crystal; space group; method; result
C6H6KLiO7; P-1; r²SCAN+rVV10; "hole mass 10° off the c-axis 7.1 m_e; mh* (20° from a) 27 m_e; effective hole mass at 21 degrees from the direction perpendicular to the a–c plane 46 m_e"
Rb2HfH6; Ama2; r2SCAN meta-GGA; "hole effective mass along the a axis 1.0 m_e; hole eff. mass (b direction) 1.3 m_e; effective mass of holes in the c direction 3.8 m_e"
Nd(NH2SO3)3·2H2O; P-1; r²SCAN+rVV10; "hole eff. mass (b direction) 9.8 m_e; mh* (19° from a) 41 m_e"
Cs3NaIn2Br6; C2/m; r²SCAN+rVV10; "mh* (12° from a) 1.6 m_e; hole eff. mass (b direction) 2.6 m_e; mh at 12° to the (001) plane normal 10 m_e"
H2BOF3; P2_1/c; r²SCAN+rVV10; "hole eff. mass (b direction) 8.7 m_e; effective mass of holes in the c direction 14 m_e"
Rb3AlAs2; Ibam; r²SCAN+rVV10; "effective mass of holes in the c direction 0.67 m_e; hole effective mass along the a axis 0.67 m_e; hole eff. mass (b direction) 7.1 m_e"
CuIn3Se5; P1; r²SCAN+rVV10; "mh at 18° to the (001) plane normal 0.46 m_e; mh* (5° from a) 0.89 m_e; effective hole mass at 18 degrees from the direction perpendicular to the a–c plane 3.1 m_e"
Mg3BiSb; P2_1/m; r²SCAN+rVV10; "hole eff. mass (b direction) 0.17 m_e; mh* (5° from a) 0.85 m_e; mh at 5° to the (001) plane normal 3.2 m_e"
Co2FeSnO6; R3; r²SCAN+U; "mh* (ab plane) 2.9 m_e; effective mass of holes in the c direction 3.5 m_e"
BaAgAsS4; I-4; r²SCAN+rVV10; "mh* (ab plane) 2.9 m_e; effective mass of holes in the c direction 2.3 m_e"
TlAgO(SeO4); C2/c; r2SCAN meta-GGA; "hole eff. mass (b direction) 4.7 m_e; hole effective mass at 4° from [10−1] 7.7 m_e; hole effective mass at 6° from [101] 12 m_e"
C12H12F5NO4Ti; P-1; r²SCAN+rVV10; "mh* (4° from a) 9.9 m_e; hole mass 6° off the c-axis 37 m_e"
PbS2O3; Pbca; r²SCAN+rVV10; "hole effective mass along the a axis 4.2 m_e; effective mass of holes in the c direction 5.9 m_e; hole eff. mass (b direction) 7.8 m_e"
NpBr4; C2/m; r²SCAN+rVV10; "mh* (17° from a) 3.1 m_e; mh at 17° to the (001) plane normal 4.0 m_e; hole eff. mass (b direction) 5.8 m_e"
K3PO4·7H2O; P2_1; r2SCAN meta-GGA; "hole eff. mass (b direction) 15 m_e; effective mass of holes in the c direction 42 m_e"
chalcostibite CuSbS2; -; r²SCAN+rVV10; "hole eff. mass (b direction) 2.0 m_e; hole effective mass along the a axis 2.0 m_e; effective mass of holes in the c direction 3.4 m_e"
AgReCl4; P-1; r²SCAN+rVV10; "hole effective mass at 8° from the b axis 1.8 m_e; hole effective mass at 21° from [1−11] 4.2 m_e; hole effective mass at 20° from [10−1] 6.4 m_e"
C7H8N2O4; P-1; r²SCAN+rVV10; "mh* (14° from a) 2.0 m_e; hole effective mass at 16° from [1−1−1] 12 m_e; hole effective mass at 2° from [01−1] 16 m_e"
Ga2BiP; I-42d; r²SCAN+rVV10; "mh* (ab plane) 0.36 m_e; effective mass of holes in the c direction 0.15 m_e"
Ag2FeBr4; I-42m; r²SCAN+U+rVV10; mh* (ab plane) 1.3 m_e
CsNaV2Br8; R-3; r²SCAN+U+rVV10; "mh* (ab plane) 12 m_e; effective mass of holes in the c direction 6.1 m_e"
Li3Mg5PbSb3; R3m; r²SCAN+rVV10; "mh* (ab plane) 0.32 m_e; effective mass of holes in the c direction 38 m_e"
Cu2CdSiS4; I-42m; r2SCAN meta-GGA; "mh* (ab plane) 1.1 m_e; effective mass of holes in the c direction 1.2 m_e"
MgTe; Pmmn; r²SCAN+rVV10; "hole effective mass along the a axis 0.39 m_e; effective mass of holes in the c direction 2.1 m_e; hole eff. mass (b direction) 8.7 m_e"
C22H40N6NiO2; P-1; r²SCAN+rVV10; hole effective mass at 4° from [1−10] 26 m_e
Hg2OCl; C2/c; r²SCAN+rVV10; "effective mass of holes in the [10−1] direction 0.70 m_e; hole eff. mass (b direction) 1.9 m_e; hole effective mass at 13° from [101] 4.6 m_e"
In4Se3; Pnnm; r²SCAN+rVV10; "hole eff. mass (b direction) 0.12 m_e; hole effective mass along the a axis 0.52 m_e; effective mass of holes in the c direction 1.1 m_e"
FeSnF4; P-1; r²SCAN+U; hole effective mass at 4° from [1−10] 18 m_e
MgMn5Cr(PO4)6; P1; r²SCAN+U; "mh at 8° to the (001) plane normal 3.2 m_e; hole effective mass at 6° from [110] 5.6 m_e; hole effective mass at 4° from [1−10] 17 m_e"
HgC4N2H4Cl2; Imma; r²SCAN+rVV10; "hole eff. mass (b direction) 0.97 m_e; hole effective mass along the a axis 2.1 m_e; effective mass of holes in the c direction 10 m_e"
CsLi2BrCl2; Cmcm; r²SCAN+rVV10; "hole eff. mass (b direction) 1.4 m_e; hole effective mass along the a axis 2.9 m_e; effective mass of holes in the c direction 6.2 m_e"
C8H5ClN2O6; P-1; r²SCAN+rVV10; "effective mass of holes at 19° to the bc-plane normal 6.6 m_e; hole mass 18° off the c-axis 18 m_e"